We ran HSE06 with spin-orbit coupling where it matters, at 300 K on orthorhombic Ag3PTe4 (space group Pmn21) and found that its density-of-states mass of the holes in HSE06 is 0.29 mₑ.

When monoclinic BaMn3O6 (space group C2/m) is calculated with r²SCAN (remark: the magnetic order is undecided), the largest atomic moment is 3.17 μB, the magnetisation is 0.39 T, the size of the spin polarisation at Fermi level is 34 % and the lead of parallel spins over the best other order is -21 meV per magnetic atom.

When hexagonal La8Ru3Si12 (space group P-6m2) is calculated with r²SCAN, the magnetic moment is 0.00 μB per atom.

We ran r²SCAN on cubic Cu3PS4 (copper thiophosphate) (space group P-43m) and found that its density is 4.23 g/cm³, its energy above competing phases is 40 meV/atom and its cohesive energy is 3.69 eV/atom.

When Pb4Zr3TiO12 (space group I4mm) is calculated with r²SCAN+rVV10, the volume is 14.0 Å³ per atom.

When YCdGaGe (space group P-3m1) is calculated with r²SCAN, the density is 6.40 g/cm³, the energy above competing phases is 44 meV/atom, the cohesive energy is 3.49 eV/atom and the states at Fermi level is 0.30 per eV per atom.

We ran r²SCAN+rVV10 on a (100) slab of tetragonal AgAu2TaTe4 (space group P-42m) and found that its surface energy is 0.43 J/m².

When triclinic PdCu47Ge6 (space group P1) is calculated with r²SCAN, the density is 9.08 g/cm³, the energy above competing phases is 23 meV/atom, the cohesive energy is 3.89 eV/atom and the states at Fermi level is 0.31 per eV per atom.

When orthorhombic Ti5N6 (space group Cmme) is calculated with GGA-PBEsol, the density is 4.93 g/cm³, the energy above competing phases is 76 meV/atom and the states at Fermi level is 0.22 per eV per atom.

When Fe2W2MoO12 (space group P21/c) is calculated with r²SCAN+U (remark: the magnetic order is undecided), the largest atomic moment is 4.04 μB, the magnetisation is 0.00 T and the lead of parallel spins over the best other order is -5 meV per magnetic atom.

When a (111) slab of tetragonal RuIr2Ge7 (space group I4/mmm) is calculated with r²SCAN, the surface energy is 1.06 J/m².

When orthorhombic Ca3TeSeS (space group Imm2) is calculated with the study of doping limits (r²SCAN+rVV10, against HSE06's band edges), the p-type doping limit above the valence-band top is -0.59 eV, the n-type doping limit below the conduction-band bottom is -1.12 eV and the higher doping limit is -0.59 eV.

When a (010) slab of orthorhombic B2AsP (space group Pmc21) is calculated with r²SCAN+rVV10, the surface energy is 1.52 J/m².

We ran r²SCAN on Li8HfO6 (space group P63cm) and found that its density is 3.70 g/cm³, its energy above competing phases is 79 meV/atom and its cohesive energy is 4.73 eV/atom.

We ran r²SCAN on tetragonal LuSc2WRu4 (space group I4/mmm) and found that its magnetic moment is 0.00 μB per atom.

When the (11-23) surface of Rh5Ge3 (space group R-3m) is calculated with r²SCAN, the surface energy is 1.77 J/m².

We ran r²SCAN on orthorhombic ordered W0.375Mo0.625 (space group Pmm2) and found that its density is 13.60 g/cm³, its energy above competing phases is 7 meV/atom, its cohesive energy is 6.51 eV/atom and its states at Fermi level is 0.51 per eV per atom.

When trigonal PbScIn9Hf(BO3)12 (space group P3) is calculated with r²SCAN, the volume is 10.8 Å³ per atom.

When monoclinic Sc16W7O46 (space group C2/m) is calculated with r²SCAN+U (remark: the magnetic order is undecided), the magnetic moment is 0.03 μB per atom.

When rhombohedral Zr3Os2Hg2 (space group R3) is calculated with r²SCAN, the formation energy is -0.25 eV per atom.

When the (20-3) surface of Ti5O7 (space group C2/m) is calculated with r²SCAN, the surface energy is 1.00 J/m².

When orthorhombic Sr2BiVO6 (space group Cmc21) is calculated with r²SCAN, the density is 5.33 g/cm³, the energy above competing phases is -2 meV/atom and the cohesive energy is 5.42 eV/atom.

When the (01-18) surface of MnCu3P2 (space group R-3m) is calculated with r²SCAN, the surface energy is 0.65 J/m².

When monoclinic ScSbO4 (space group P21/c) is calculated with r²SCAN+rVV10, the shear modulus is 104 GPa and the Young's modulus is 265 GPa.